First-principles data

crystal	symmetry	system	functional	effective volume of one added carbon atom [Å3]	M_tot(host cell + one C atom) − M_tot(host cell) [μB]
iron titanium silicide (Fe2TiSi)	Fm-3m	interstitial C atom (C_{i})	PBEsol	10.2	1.42